Calculated properties

Nb3MoAl2C2 (P3m1), Ta substituting for Nb (site 1 of 3), 1 in 12; MACE-MPA-0 (machine-learned potential); energy of substitution 0.0 eV
tetragonal V8Ga2PbSi (#139); PET-OMAD-S (machine-learned potential); elastic-constant Debye temperature T_D 390.9 K
hexagonal Ag6InSn (#187), neutral tin-on-silver antisite (SnAg) (site 1 of 2), cell size N_atoms = 24; optB86b-vdW (remark: doubtful); density of states within about 0.4 eV of the Fermi energy 0.304 states/eV per atom
Rh2Cu2Zn3 (R-3m); hybrid DFT (HSE06); B_0 145 GPa
tetragonal Mn2FeNi (#123); DFT (r2SCAN); unit-cell parameter a 2.873 angstrom; lattice parameter c 5.833 angstrom
trirutile MgTa2O6, copper-for-magnesium substitution (CuMg), site fraction 1/4; hybrid DFT (HSE06); computed energy gap between occupied and unoccupied states 3.311 eV; net spin magnetic moment per cell 1 Bohr magnetons; max. atomic spin moment m_s 0.783 Bohr magnetons
tetragonal NbWMo2Si8 (#139), neutral silicon-on-molybdenum antisite (SiMo), 24-atom cell, chemical potentials of the pure elements; r²SCAN-L; defect formation energy 5.1 eV
tetragonal SrMgAgSn2 (#119), (100) surface plane, 13.8 Å slab; DFT (r2SCAN); density of states within about 0.2 eV of the Fermi energy 0.243 states/eV per atom
AsSeCl (P3m1); HSE06+D3(BJ); elastic stiffness c33 39.75 GPa; elastic stiffness c44 13.64 GPa; Voigt-Reuss-Hill Poisson ratio ν_VRH 0.244
A15 Mo3Sn (Pm-3n), Al substituting for Mo, 1 in 24; DFT (r2SCAN); density of states within about 0.4 eV of the Fermi energy 0.546 states/eV per atom
hexagonal LaZnSi (#194), neutral native zinc interstitial (Zn_{i}), cell size N_atoms = 24; DFT (r2SCAN); density of states within about 0.4 eV of the Fermi energy 0.407 states/eV per atom
BaAg2GaGe, slab model of the (100) surface, around 9 Å in thickness, indices relative to the ordered structure's axes, outermost Ag exchanged for Zn; AM05; WF 3.0 eV